monoclinic SrCaI4 [P2/m] was studied in r2SCAN+rVV10 shifted to the HSE06 gap, where its refractive index at 589 nm (along a) equals 1.94, its refractive index at 589 nm (along b) equals 1.96 and its refractive index at 589 nm (along c) equals 1.96.
Within r2SCAN+U shifted to the HSE06 gap, orthorhombic Ce3CmV4O16 [C222] is found to have a refractive index at 589 nm (along a) of 2.37, a refractive index at 589 nm (along b) of 2.03 and a refractive index at 589 nm (along c) of 2.03.